Crystal	Space group	Case	Method	Remark	Isotropic part of the ¹¹⁵In hyperfine interaction [MHz]	Anisotropic ¹¹⁵In hyperfine interaction constant b (A∥ = a + 2b) [MHz]
bixbyite In2O3	-	H interstitial next to a N-on-O substitution, charge +1, spin 1/2, about C1 symmetry, nucleus: In with 5 O at 2.15 to 2.23 Å and 1 N at 2.19 Å, 2.19 Å from the atom with the most spin	DD-PBE0 on HSE06 geometries	this charge is never the stable one; the isotropic part lacks core polarization	-161	-0.84
InGaZnO4	P2/m	F on O's site next to interstitial F, Ga and Zn ordered in rows, charge +2, spin 1, on the O site with 2 Ga and 2 Zn at a mean 1.99 Å, about C1 symmetry, nucleus: In with 6 O at 2.15 to 2.24 Å, 3.08 Å from the atom with the most spin	r2SCAN on HSE06 geometries	the defect's images may have set the spin's place; the isotropic part lacks core polarization	-8.62	-0.21